Computed values

Q: What does PET-OMAD-S (machine-learned potential) give for Cu7Ag (Fm-3m) (on the lattice of Pd7Ag)?
A: The aggregate compressional wave velocity VP is 3.076 km s⁻¹, the vt (polycrystal) is 1.565 km s⁻¹ and the Debye temperature from elastic wave velocities is 212.9 K.

Task: estimate the GGA-PBEsol result for As3 Ga7 N3 Sb1 (Imm2) (uniaxial strain ∥ [100]: +1%).
Answer: mean atomic volume 17.9 A^3/atom